DFT results

Formula	Space group	Case	Method	Remark	Isotropic ³¹P hyperfine coupling a [MHz]	Axial ³¹P hyperfine coupling b (A∥ = a + 2b) [MHz]
zinc-blende GaP	F-43m	Nb on Ga's site, charge +1, spin 1/2, about D2d symmetry, nucleus: P with 4 Ga at 2.35 to 2.37 Å, 5.94 Å from the atom with the most spin, mean of 4 alike	HSE06	the isotropic part lacks core polarization	-1.36	-0.69